Formula	Case	Method	Remark	Result
a free-standing (101) film of 10 cation layers cut from tetragonal (P42/nmc) ZrO2	indexed on a 3.6 × 3.6 × 5.2 Å cell, bare	r2SCAN+rVV10	not checked against measurements	spacing between cation layers 1 and 2 (counted from the surface, mean of both faces) 2.907 Å; spacing between cation layers 2 and 3 (counted from the surface, mean of both faces) 2.953 Å; spacing between cation layers 3 and 4 (counted from the surface, mean of both faces) 2.957 Å; spacing between cation layers 4 and 5 (counted from the surface, mean of both faces) 2.962 Å; spacing between cation layers 5 and 6 (counted from the surface, mean of both faces) 2.964 Å
unsupported (111) nanosheet comprising 8 cationic layers of orthorhombic Pca21-Hf₀.₅Zr₀.₅O₂	c as the polar axis, Hf layers alternating with Zr layers, each surface carrying 4 adsorbed H₂O per 45 Å²	r2SCAN+rVV10	not checked against measurements	spacing between cation layers 1 and 2 (counted from the polarization's positive face) 2.975 Å; spacing between cation layers 2 and 3 (counted from the polarization's positive face) 2.968 Å; spacing between cation layers 3 and 4 (counted from the polarization's positive face) 2.966 Å; spacing between cation layers 4 and 5 (counted from the polarization's positive face) 2.967 Å; spacing between cation layers 5 and 6 (counted from the polarization's positive face) 2.968 Å; spacing between cation layers 6 and 7 (counted from the polarization's positive face) 2.967 Å